According to r²SCAN+rVV10, the etch step (*O)SiF3 + HCl(g) → *OH + SiClF3(g) (HCl breaking the last Si-O back bond; once the site has reacted with 1 HF) on low-quartz SiO2 (0001) surface capped with F at 9.7 atoms per nm² (in-plane cell area of 1.44 nm²) has a newly formed O–H bond distance in the product state of 0.97 angstrom.